compound, space group, theory, remark, result
trigonal RbK2SmV2O8, P-3m1, r2SCAN, 4f moments left out, magnetization M 0.00 μB per atom
tetragonal MnTi2O4 (001), I4_1/a, r2SCAN+U+rVV10, -, surface energy γ 1.43 J/m2
orthorhombic Ag2GeTe2Se, Cmc2_1, r2SCAN+rVV10, -, ΔEf -0.08 eV per atom
SbS2, C2/m, HSE06, -, computed min. direct gap 1.84 eV